{"compound": "TiSi", "space_group": "Cmmm", "system": "(010) surface, 12.3 Å film", "method": "WC", "remark": "doubtful: it includes the strain energy of another functional's geometry", "surface energy [J/m2]": 1.36}
{"compound": "KLuS2(11-20) surface", "space_group": "R-3m", "system": "8.0 Å film", "method": "PBE", "electron affinity [eV]": 2.09}
{"compound": "Ta2W2Mo(010) surface", "space_group": "Cm", "system": "4.5 Å film", "method": "r2SCAN+rVV10", "work function [eV]": 4.71}
{"compound": "Mn3Sn", "space_group": "P6_3/mmc", "method": "RPBE", "net magnetic moment [μB/atom]": 1.29}
{"compound": "ReMoO6", "space_group": "P4mm", "system": "Ta atom occupying a Mo lattice site, 1 in 4", "method": "r2SCAN", "substitution energy [eV]": -2.80}
{"compound": "HfTi3N4", "space_group": "P4/mmm", "method": "PBE", "volume [Å³/atom]": 10.2}
{"compound": "SnSiGe2", "space_group": "P3m1", "system": "neutral Sn vacancy, 36-atom cell", "method": "r2SCAN", "density of states within about 0.4 eV of the Fermi level [states/eV per atom]": 0.184}
{"compound": "anti-Ruddlesden-Popper Sr4Sb2O", "space_group": "I4/mmm", "method": "PBEsol", "lowest optical phonon at the zone centre (negative if imaginary) [cm⁻¹]": -40.73}
{"compound": "rock-salt CaO", "space_group": "Fm-3m", "system": "(001) surface, 14.3 Å film", "method": "HSE06@PBE", "ionization energy [eV]": 5.33}
{"compound": "Te3Se5", "space_group": "Pm-3m", "method": "PBE+D3", "formation energy [eV/atom]": 0.09}
{"compound": "B3 AlP(110) surface", "system": "7.8 Å film", "method": "PBE", "mean distance to the nearest neighbour [Å]": 2.349, "distance between the film's outermost nuclei [Å]": 6.236, "shortest distance between two atoms [Å]": 2.339}
{"compound": "InGaAl2P4", "space_group": "P-42m", "system": "neutral In-site vacancy, 32-atom cell, from the pure elements", "method": "PBE", "formation energy [eV]": 4.15}
{"compound": "PtPdSi2(010) surface", "space_group": "Pmc2_1", "system": "11.9 Å film", "method": "LDA", "work function [eV]": 5.01}
{"compound": "Pb2SSe", "space_group": "P4/mmm", "method": "r2SCAN", "formation energy [eV/atom]": -0.67}
{"compound": "rock-salt CdS", "space_group": "Fm-3m", "system": "Mn substituting for Cd, 1 in 16", "method": "r2SCAN", "substitution energy [eV]": -0.61}
{"compound": "NiCdSn2", "system": "(10-10) film, about 7 Å thick (on the ordered crystal's own axes), with Pb for the outermost Sn", "method": "LDA", "density of states within about 0.2 eV of the Fermi level [states/eV per atom]": 0.681}
{"compound": "Cd2ZnS3", "space_group": "P3m1", "method": "Stillinger-Weber (force field)", "volume [Å³/atom]": 23.0}
{"compound": "cubic InP", "space_group": "F-43m", "method": "HSE06@PBE", "computed band gap [eV]": 1.36, "experimental value": "band gap = 1.35 eV (sphalerite, at Γ)"}
{"compound": "Mo3B2", "space_group": "P4/mbm", "system": "P atom occupying a B lattice site, 1 in 12", "method": "r2SCAN", "substitution energy [eV]": 0.90}
{"compound": "RbAuSe", "space_group": "Cmcm", "system": "neutral Au-site vacancy, under +1.5% of biaxial strain in the (001) plane, 24-atom cell, from the pure elements", "method": "PBEsol", "formation energy [eV]": 1.05}
{"compound": "TiRuO4", "space_group": "Cmmm", "system": "(100) surface, 6.5 Å film", "method": "PBE", "density of states within about 0.2 eV of the Fermi level [states/eV per atom]": 0.419, "spin polarisation near the Fermi level [%]": -41.41, "largest spin moment on one atom [μB]": 0.927}
{"compound": "MnBr2", "space_group": "C2/m", "method": "rVV10", "remark": "doubtful: it relaxed to a cell whose proportions differ from the given one's by over 8%", "largest spin moment on one atom [μB]": 4.381, "experimental value": "MnBr2 (trigonal, P-3m1): ordered moment = 5 μB (for Mn, 1.35 K)"}
{"compound": "α-GeTe(11-20) surface", "space_group": "R3m", "system": "6.2 Å film", "method": "PBEsol", "ionization energy [eV]": 4.77}
{"compound": "InTe", "space_group": "P63/mmc", "system": "sheet, 2 layers", "method": "PW91", "electron affinity [eV]": 4.14}